Simulation summary

Mn5Ga3Al2 in C2/m, spins alternating (010) planes | DFT-PBEsol | D(E) averaged from about 0.4 eV below to about 0.4 eV above EF: 0.770 states/eV per atom | largest local spin magnetic moment μ_spin: 2.826 μB
Ir8GeSi7 in Cm, No. 8 | DFT-PBEsol | D(E) averaged from about 0.4 eV below to about 0.4 eV above EF: 0.448 states/eV per atom
Hf2TiMoSi2 in P2_1/m, No. 11 | DFT (LDA) | D(E) averaged from about 0.4 eV below to about 0.4 eV above EF: 0.638 states/eV per atom | largest local spin magnetic moment μ_spin: 0.000 μB
Zr2CN in P4/mmm, No. 123, P4/mmm chemical order, 22% hetero-pairs | DFT-PBEsol | D(E) averaged from about 0.4 eV below to about 0.4 eV above EF: 0.260 states/eV per atom
MgCr6Al2GaAs3 in P-6m2, No. 187, (0001) plane strained biaxially by +1% | TPSS | D(E) averaged from about 0.4 eV below to about 0.4 eV above EF: 0.702 states/eV per atom
TaRuS4 in P21/c, at 5 GPa | DFT-PBEsol | D(E) averaged from about 0.4 eV below to about 0.4 eV above EF: 0.464 states/eV per atom
Fe2OSe in Cmmm, No. 65, +2% (001) biaxial strain, out-of-plane dimension fixed | DFT-PBEsol | D(E) averaged from about 0.4 eV below to about 0.4 eV above EF: 1.043 states/eV per atom | largest local spin magnetic moment μ_spin: 2.681 μB | average in-plane stress (σxx + σyy)/2 (tensile > 0): 5.752 GPa
Pd2As in Cmc2_1, No. 36, (001) plane strained biaxially by +0.75% | DFT (LDA) | D(E) averaged from about 0.4 eV below to about 0.4 eV above EF: 0.385 states/eV per atom